DFT results

Task: estimate the PBEsol result for rhombohedral ordered In₀.₇₅Al₀.₂₅Sb (space group R3m) (+4.5% biaxial strain in the (0001) plane).
Answer: unit cell dimension a 4.756 Å, c-axis length 86.85 Å, ρ 5.027 g/cm^3, mean NN distance 2.793 Å, shortest Sb–X distance (X in the first shell) 2.673 Å and maximum first-shell Sb–neighbour separation r_max 2.880 Å

Task: estimate the PBEsol result for monoclinic ordered InGa₀.₅Al₀.₅O₃ (space group Cm) (-1.2% biaxial strain in the (100) plane).
Answer: electron effective mass m* 0.23 m_e

Task: estimate the PBE result for orthorhombic O₂Ti (space group Pnma) (+1.5% shear strain between [100] and [001]).
Answer: strain energy E_s 0.191 meV per atom and σ_shear 0.329 GPa

Q: What does PBE+U give for hexagonal Gd₂OsSi₃ (space group P6₃/mmc)?
A: The maximum atom-resolved spin moment is 6.930 Bohr magnetons.